Calculated properties

An O atom (bonded to 4 In; 3.77 Å from the defect) at an O vacancy (charge +2; the missing O was bonded to 2 In and 2 Zn; nearest metals In at 2.0 Å, Zn at 2.2 Å, Zn at 2.3 Å, Ga at 3.4 Å and Ga at 3.8 Å) in low-density amorphous structure of InGaZnO4 at 5.24 grams per cubic centimetre was studied in LAK on r2SCAN geometries (remark: such values missed their lab check; a learned potential made the glass; includes a lasting rearrangement of the glass), where its oxygen-17 quadrupolar coupling C_Q equals 1.45 MHz.